DFT results

Pt$_2$LaSrP$_2$ (P6$_3$/mmc) was studied in r²SCAN+D3(BJ)-ATM, where its electronic density of states near the Fermi level (within about 0.4 eV) equals 0.296 states/eV per atom.

Tl substituting for Al in Ti4Al (C2/c) (1 in 6) was studied in r²SCAN+SOC (remark: doubtful: the average over energy may be far from the value at the Fermi level itself, and can even change the other way), where its electronic density of states near the Fermi level (within about 0.4 eV) equals 1.198 states/eV per atom.

Co$_6$Fe$_2$Sc$_5$Zr$_3$ (C2) was studied in r2SCAN, where its electronic density of states near the Fermi level (within about 0.4 eV) equals 0.596 states/eV per atom, its degree of spin polarisation around E$_F$ equals -8.75 %, its largest local magnetic moment (spin contribution) equals 1.131 μ_B and its Sc$_4$FeCo$_3$–Zr$_4$FeCo$_3$ mixing energy (I4/mmm endmembers as reference) equals -50.35 meV atom⁻¹.

Neutral indium on the silver site (In$_{Ag}$) in In$_2$AgSr (Cmcm) (32 atoms per supercell) was studied in HSE06, where its electronic density of states near the Fermi level (within about 0.4 eV) equals 0.304 states/eV per atom.

Within r2SCAN, Rh$_2$Sr$_2$GeSi (P4mm) is found to have an electronic density of states near the Fermi level (within about 0.4 eV) of 0.486 states/eV per atom.

Iron replacing manganese (Fe$_{Mn}$) in dimanganese boride (I4/mcm) (1 of 16 replaced) was studied in OFR2 (remark: doubtful), where its electronic density of states near the Fermi level (within about 0.4 eV) equals 0.714 states/eV per atom, its degree of spin polarisation around E$_F$ equals -5.90 %, its net spin magnetic moment per cell equals 0.377 μ_B and its largest local magnetic moment (spin contribution) equals 1.723 μ_B.

A neutral native carbon interstitial (C$_{i}$) in Ti$_2$Hf$_5$C$_7$ (P$\bar{1}$) (42 atoms per supercell) was studied in r²SCAN+SOC, where its electronic density of states near the Fermi level (within about 0.4 eV) equals 0.149 states/eV per atom.

Selenium replacing tellurium (Se$_{Te}$) in V$_3$Te (Pm$\bar{3}$n) (1 of 8 replaced) was studied in r²SCAN+SOC, where its electronic density of states near the Fermi level (within about 0.4 eV) equals 0.607 states/eV per atom.

Within PBEsol, a neutral Kr interstitial in Sn2GeTe4 (P-1) (35-atom cell) is found to have an electronic density of states near the Fermi level (within about 0.4 eV) of 0.427 states/eV per atom.

Within HSE06, iridium replacing zirconium (Ir$_{Zr}$) in dizirconium silicide (I4/mcm) (1 of 16 replaced) is found to have an electronic density of states near the Fermi level (within about 0.4 eV) of 0.436 states/eV per atom.

Zr2O (P42/mnm) was studied in PBEsol, where its electronic density of states near the Fermi level (within about 0.4 eV) equals 0.556 states/eV per atom, its c$_{11}$ equals -335.4 GPa, its c$_{12}$ equals 754.3 GPa, its c$_{13}$ equals 108.1 GPa, its c$_{33}$ equals 298.6 GPa and its c$_{44}$ equals 123.2 GPa.

Within PBEsol, Ni substituting for Co in CoPd3Si4 (Pm) (1 in 4) is found to have an electronic density of states near the Fermi level (within about 0.4 eV) of 0.271 states/eV per atom.